Relaxed structures from a DFT study of the gas-phase oxidative addition Ir(CH2CHCH2)(CO)3 + H2 → IrH2(CH2CHCH2)(CO)3

They can include metastable forms and fragments. Learned potentials proposed many of the starting structures.

A free molecule (6 C, 7 H, 1 Ir and 3 O atoms, singlet), relaxed in ωB97X-D3(BJ):
17
pbc="F F F"
Ir -0.446 0.788 -1.054
C 0.585 -0.84 2.456
H 0.094 -1.427 3.238
H 1.182 0.022 2.779
C 0.472 -1.163 1.162
H -0.137 -2.042 0.902
C 1.067 -0.419 0.013
H 1.517 -1.129 -0.698
H 1.867 0.25 0.36
C -0.857 1.659 0.622
O -1.045 2.199 1.6
C -1.85 -0.59 -0.949
O -2.673 -1.371 -0.9
C 0.261 0.266 -2.767
O 0.721 -0.002 -3.769
H -1.435 1.85 -1.831
H 0.677 1.951 -1.163

The products' complex (6 C, 7 H, 1 Ir and 3 O atoms, singlet), relaxed in ωB97X-D3(BJ):
17
pbc="F F F"
Ir -0.447 0.817 -0.924
C 0.708 -1.408 2.215
H 0.634 -0.587 2.938
H 0.547 -2.422 2.594
C 0.992 -1.177 0.928
H 1.058 -2.043 0.254
C 1.207 0.166 0.306
H 2.104 0.146 -0.328
H 1.378 0.918 1.089
C -1.697 1.759 -2.088
O -2.367 2.371 -2.771
C -0.457 -0.948 -1.815
O -0.39 -1.941 -2.36
C -1.627 0.481 0.633
O -2.252 0.343 1.569
H -0.103 2.259 -0.285
H 0.711 1.266 -1.955
